Y8C3N (space group R-3m) by GGA-PBEsol => V/N 21.7 Å³/atom
TiSi2O6 (space group C2/c) by Boltzmann equation in r2SCAN => fraction of the phonon thermal conductivity carried by interband tunneling at 300 K (r2SCAN BTE) 4.36 %, max-to-min anisotropy ratio of the phonon thermal conductivity at 300 K from r²SCAN BTE calculations 1.60, lowest directional κL at 300 K (r2SCAN) 8.69 W/(m·K), average phonon linewidth-to-frequency ratio at 300 K from the Boltzmann transport equation with r2SCAN 1.20 %, r2SCAN BTE lattice thermal conductivity at 300 K, averaged over x, y and z 10.57 W/(m·K)
Ni4CaB (space group P6/mmm) by r²SCAN => density ρ 6.49 g/cm³, decomposition energy (negative if stable) -6 meV/atom, atomisation energy per atom 4.74 eV/atom, density of states at the Fermi level 0.53 per eV per atom
Ni3Mg2O8 (space group C2/m) by strained cells' levels (r2SCAN, without spin-orbit coupling) => deformation potential constant E1 for electrons 1.3 eV
Y6CN2 (space group C2/m), (20-1) surface by r²SCAN => WF 4.00 eV
CrScO3 (space group Pnma) by Boltzmann equation in r2SCAN => fraction of the phonon thermal conductivity carried by interband tunneling at 300 K (r2SCAN BTE) 10.58 %, mean relative phonon linewidth at 300 K (r2SCAN) 2.1 %
Mg2HgSe3 (space group Cc), (33-1) surface by r²SCAN => γ_surf 0.41 J/m^2
LiAlSnSe4 (space group I-4) by r2SCAN+rVV10 => calculated lowest direct bandgap 2.36 eV
V2SrO5 (space group Pmmn) by r2SCAN+U, with HSE06's ε∞ => total (electronic + ionic) dielectric constant 8.7
InZnAgTe3 (space group Cm) by AMSET without the carriers' screening of phonons (r2SCAN's bands fitted to HSE06's, with spin-orbit coupling) => AMSET electron drift mobility at T = 600 K 381 cm² V⁻¹ s⁻¹, S (AMSET, ne = 10¹⁹ cm⁻³, T = 600 K) -128 μV/K, AMSET electron mobility along the second-best axis at 600 K 388 cm² V⁻¹ s⁻¹, Fröhlich scattering rate for electrons in the pristine material at 600 K 36.1 per ps, Fröhlich scattering fraction for electrons in the impurity-free crystal at 600 K 94 %, n-type electrical conductivity from AMSET at a carrier density of 10¹⁹ cm⁻³ and T = 600 K 357 S/cm
CoCu2SiO5 (space group C2/m) by Boltzmann equation in the hybrid HSE06 => wave-like tunneling fraction of κL at 300 K from the Boltzmann transport equation with HSE06 16.50 %, mean relative phonon linewidth at 300 K (BTE, HSE06) 4.81 %
LiPdSn (space group P4/nmm) by r2SCAN+rVV10 => calculated electronic band gap 0.00 eV
Zr4SnSi3 (space group P21/m) by r²SCAN => V/N 19.0 Å³/atom
Cu2GeS3 (space group Imm2) by r²SCAN => visible light transmission (VLT) at 10 nm film thickness 58 %, −ε1/ε2 at 633 nm 0.00, 633 nm reflectivity 29 %, 633 nm reflectivity contrast between light polarizations 2 points, avg. imaginary dielectric constant from band-to-band transitions (800–2500 nm) 5.1, average C_abs/V of a small sphere in water (λ = 700–1350 nm) 3.9 μm² per μm³
CdI2-type TiTe2 by r2SCAN+D4, from the Fermi surface => average plasma frequency 2.59 eV
VPaO5 (space group C2/c) by r2SCAN+U => density ρ 5.03 g/cm³, decomposition energy (negative if stable) -12 meV/atom